rhombohedral perovskite AlLaO3, Ca-for-Al substitution; r²SCAN with HSE06 band edges (remark: a further charge may be stable; this method missed its lab check); highest stable charge 0.00 e; lowest stable charge -1 e
reactant complex (RC) for the insertion reaction CoCl2 + SiCl2 → Co(SiCl3)Cl in the gas phase, total spin 3/2; PW6B95-D3(BJ)//ωB97X-D3(BJ) (remark: not checked against measurements); enthalpy at 298 K relative to the separated reactants -132.1 kJ/mol
am-HfO2 with a surface F concentration of 6.7 at./nm², surface Hf atom (bonded to 3 O and 3 F, and to N of the adsorbate; 2.7 Å below the adsorbate-free surface's top heavy atom) beside intact adsorbed NH3, surface concentration Γ = 0.84 nm⁻²; PBEsol ΔSCF on r²SCAN+rVV10 geometries (remark: its lab check passed, but had no case like this; one small patch, and a learned potential made the glass; the surface is metastable, as it has a lower form; its calibration, in a metal, may not carry over; a bond of the surface opens; less sure for a transition metal in a compound); core-level Hf 4f7/2 binding energy (from the vacuum level of the adsorbate-free surface, calibrated to one measured line) 22.13 eV
polar orthorhombic (Pca21) HfO2 with La on 12.5% of the cation sites and compensating vacancies on 3.12% of the O sites, with the dopants filling adjacent cation planes in turn, normal to the polar phase's a axis, stress-free, Hf28La4O62 cell, single domain, axis 1 the long one and 3 along the polarization as counted from fluorite; r²SCAN+rVV10 (remark: not checked against measurements); piezoelectric constant e33 -0.69 C/m²; piezoelectric constant e31 -0.66 C/m²; piezoelectric constant e32 -0.80 C/m²; piezoelectric constant e15 0.01 C/m²; piezoelectric constant e24 0.78 C/m²
amorphous gallium-zinc oxide (1:2 Ga:Zn), O atom (bonded to 3 Ga; 3.01 Å from the defect) at an O vacancy (charge +2; the missing O was bonded to 2 Ga and 2 Zn; nearest metals Zn at 2.1 Å, Ga at 2.5 Å, Ga at 2.6 Å, Ga at 2.6 Å and Zn at 2.7 Å); r2SCAN meta-GGA (remark: such values missed their lab check; a learned potential made the glass); quadrupole coupling C_Q of ¹⁷O -5.29 MHz; field-gradient asymmetry η 0.84
reaction NiCp(NO)* → Ni(cyclo[CCHCHCHCH])(NO)* + H* on Al/Ni-terminated NiAl(110) precovered with 10.7 H per nm², simulation cell of 0.94 nm² in the surface plane; r²SCAN+rVV10//rev-vdW-DF2 (remark: the same calculation in rev-vdW-DF2 missed its lab check on clean surfaces' barriers; the layer rearranges into a higher form than its reference, and a lower one may exist; the barrier may be too high, as the path starts above the reactants' lowest state); activation barrier from the adsorbed reactant 2.18 eV
C at the Σ11 (332)[1-10] symmetric tilt grain boundary in bcc W, 1.06 solute atoms per nm²; r2SCAN meta-GGA (remark: this method missed its lab check); segregation energy from its most stable site in bulk W (negative if bound) (most stable site) -2.80 eV
clean Rh(111), ordered monolayer of the sulfonic acid C6H6O3S (R-SO3H → RSO3* + ½ H2, R = phenyl), molecules packed at 4.02 per nm², 2 to a cell; r²SCAN+rVV10 on rev-vdW-DF2 geometries (remark: not checked against measurements); reaction energy per molecule (from the uncoated surface and the gas, negative if favourable) -1.84 eV; work function of the uncoated surface 5.25 eV
amorphous In-Ga-Zn oxide (In:Ga:Zn = 3:2:1), In atom (bonded to 6 O; 3.52 Å from the defect) at interstitial H (charge +1; as a hydroxyl; nearest metals Zn at 2.4 Å, In at 2.6 Å, Zn at 2.8 Å, Ga at 3.2 Å and Ga at 3.4 Å); HSE06 on r²SCAN geometries (remark: such values missed their lab check, which had only other elements; a learned potential made the glass); quadrupole coupling C_Q of ¹¹⁵In 182 MHz
gaseous TaO(NH2)3, name: triamidooxotantalum; binary-encounter-Bethe (BEB) theory on G0W0 levels//ωB97X-D3(BJ) (remark: not checked against measurements); total electron-impact ionization cross section at 10 eV 0.0966 Å²; total electron-impact ionization cross section at 12 eV 0.811 Å²; total electron-impact ionization cross section at 15 eV 2.60 Å²; total electron-impact ionization cross section at 20 eV 5.85 Å²; total electron-impact ionization cross section at 30 eV 10.3 Å²; total electron-impact ionization cross section at 50 eV 14.1 Å²
cyclo[CH(SiI2)CHCHCHCH]* → cyclo[CH(SiI)CHCHCHCH]* + I* on Si/Ti-terminated Ti5Si3(0001); rev-vdW-DF2 (remark: the surface itself rearranges; the program warned about an electronic state); I-Si distance in the transition state (breaking bond) 4.05 Å; magnitude of the transition state's imaginary frequency (rigid slab) 26 cm-1; net Bader charge on the adsorbate in the transition state -1.50 e; zero-point correction to the forward barrier 0.00 eV
Re (P63/mmc), dissolved Os; r2SCAN meta-GGA (remark: this method missed its lab check on differences between solutes); equilibrium activation energy of diffusion by vacancies, from its most stable site 5.48 eV
monoclinic ZrO2 (P21/c), Sr on Zr's site next to a vacancy of O, in its lowest form at each charge; r2SCAN meta-GGA (remark: the supercell may bias an open shell's anisotropy; not checked against measurements); slope of the formation energy with tensile biaxial strain in the (001) plane (charge -1, Fermi level at the valence band top) -174 meV/%; slope of the formation energy with tensile strain under uniaxial stress along [100] (charge -1, Fermi level at the valence band top) -65 meV/%
hydrogen adatom on CO-precovered iridium (211) (9.1 × 10¹⁴ CO per cm²), simulation cell of 1.09 nm² in the surface plane; rev-vdW-DF2; shortest bond from adsorbate H to surface Ir 1.77 Å
gas-phase silylation Cu(acac)2 + SiH2Cl2 → Cu(SiHCl2)(acac) + Hacac, with Hacac as the enol form of acetylacetone, Hacac: acetylacetone (enol), acac: acetylacetonate; transition-state theory with Eckart tunneling on ωB97M-V//ωB97X-D3(BJ) (remark: not checked against measurements); log10 of the rate constant in cm³ molecule⁻¹ s⁻¹ (100 °C, high-pressure limit) -34.1; log10 of the rate constant in cm³ molecule⁻¹ s⁻¹ (200 °C, high-pressure limit) -30.1; log10 of the rate constant in cm³ molecule⁻¹ s⁻¹ (300 °C, high-pressure limit) -27.4; log10 of the rate constant in cm³ molecule⁻¹ s⁻¹ (400 °C, high-pressure limit) -25.5
As on Ga's site with added H near the interface of Al2O3 on cation-terminated In0.5Ga0.5As(001), 0.6 Å from interface 1 into the In0.5Ga0.5As, whose upper (001) face is cation-terminated and abuts Al2O3; HSE06 hybrid DFT (remark: one site in one model; the passivant doesn't stay bonded at the defect); net spin moment (charge state +3) 0.00 μB
Al-decorated O vacancy (2 Al for 2 adjacent Hf) near the interface of m-HfO2(001) on a-SiO2, 0.2 Å from interface 1 in m-HfO2; r2SCAN meta-GGA (remark: one site in one model; one charge is only metastable; involves a charge at which the stack's own anions bond to each other; its depth differs with its charge; the same calculation in HSE06 missed its lab check); transition level above valence band of monoclinic HfO2 (+2/+1) -0.22 eV
β-Si3N4(0001) with 6.0 NH2/nm² and 6.0 NH/nm², band of the scissor of NH2 bonded to Si (one mode per cell) at the reacting site after the step N-H* + HfCl4 → N-HfCl3* + HCl, lateral cell size 1.5 nm²; GGA-PBEsol (remark: not checked against measurements; the product may have lower forms); infrared intensity (per cell, field normal to the surface) 25 km/mol
amorphous gallium-zinc oxide (1:5 Ga:Zn), O atom (bonded to 1 Ga and 2 Zn; 3.50 Å from the defect) at an O vacancy with one H 2.3 Å away (charge -1; as H on metal; the missing O was bonded to 2 Ga and 1 Zn; the metals nearest to the vacant site are Ga at 1.6 Å, Ga at 1.8 Å, Zn at 2.5 Å, Zn at 2.9 Å and Zn at 3.3 Å); r2SCAN meta-GGA (remark: such values missed their lab check; a learned potential made the glass; metals trap two of the electrons, and in HSE06 such forms are almost never as stable as charge +1); quadrupole coupling C_Q of ¹⁷O 5.81 MHz; field-gradient asymmetry η 0.26
gas-phase dissociation Co(CO)(NO)(PMe3) → Co(CO)(NO) + PMe3; ωB97M-V//ωB97X-D3(BJ) (remark: not checked against measurements; spin-contaminated); bond dissociation energy at 0 K 1.53 eV
fluorinated α-Al2O3(0001), with 10.2 F per nm², reaction Al(SCH3)2* + F* → Al vacancy + AlF(SCH3)2(g) at a top Al atom (originally bonded to 3 F and 3 O), in a rebuilt form of the surface, 1.37 nm² cell; r²SCAN+rVV10 (remark: not checked against measurements; the surface has many rebuilt forms, and lower ones may exist); desorption energy of the etch product 5.69 eV
OH-terminated α-cristobalite SiO2(101) bearing 4.9 single Si–OH groups per square nanometer, Si atom (in C8H23OSb2Si2; bonded to 3 C and Sb; one of 2 alike) of the adsorbed product of the step O-Sb(OEt)2* + Sb(SiMe3)3 → O-Sb(OEt)(Sb(SiMe3)2)* + SiMe3(OEt) (earlier: Sb(OEt)3 binds at O-H and loses OEt as EtOH), surface concentration Γ = 0.61 nm⁻²; r²SCAN ΔSCF on r²SCAN+rVV10 geometries (remark: not checked against measurements; the product may have lower forms; less sure, as electrons probably drifted into a level that the hole pulls down); core-level Si 2p3/2 binding-energy shift (relative to Si bonded to 3 C and Sb in gaseous Sb(SiMe3)3) 0.36 eV; final-state (screening) part of the Si 2p3/2 shift (relative to Si bonded to 3 C and Sb in gaseous Sb(SiMe3)3) -0.52 eV
amorphous indium-gallium oxide (1:2 In:Ga), O atom (neighbours Ga at 1.85 Å (which has 4 O), Ga at 1.86 Å (4 O), Ga at 1.96 Å (5 O); 3.0 Å from the defect) at an O vacancy (charge +2; the missing O was bonded to 3 Ga; nearest metals Ga at 2.2 Å, Ga at 2.6 Å, Ga at 2.6 Å, Ga at 3.1 Å and Ga at 3.2 Å), broadening width 1 eV, energies corrected to reproduce the experimental peak in ZnO; r²SCAN with a full core hole (remark: not checked against measurements; a learned potential made the glass; includes a lasting rearrangement of the glass); peak cross-section of the O K-edge absorption (1st of 2 peaks) 1.21 Mb; peak cross-section of the O K-edge absorption (2nd of 2 peaks) 0.54 Mb
hydroxylated hexagonal La2O3(0001), with 10.0 OH per nm², band of the O-H stretch of weakly hydrogen-bonded OH bonded to three La (the higher in wavenumber of 2 such; 2 modes per cell) at the reacting site before the step O-H* + HfCl4 → O-HfCl3* + HCl, 1.2 nm² cell; r²SCAN+rVV10 (remark: such values missed their lab check in r2SCAN+rVV10; one of several forms of this termination); harmonic wavenumber (intensity-weighted mean) 3781 cm-1; harmonic wavenumber with D in place of H 2752 cm-1